* amorphous InGaZnO4 of low density (4.75 g/cm³), In atom (bonded to 5 O; to 6 O without the defect; 2.23 Å from the defect) at an O vacancy (charge +2; the missing O was bonded to 3 In; nearest metals In at 2.2 Å, In at 2.3 Å, In at 2.6 Å, Ga at 3.3 Å and Zn at 3.7 Å): LAK on r2SCAN geometries (remark: such values missed their lab check, which had only other elements; a learned potential made the glass; includes a lasting rearrangement of the glass) nuclear quadrupole interaction constant C_Q(¹¹⁵In) 291 MHz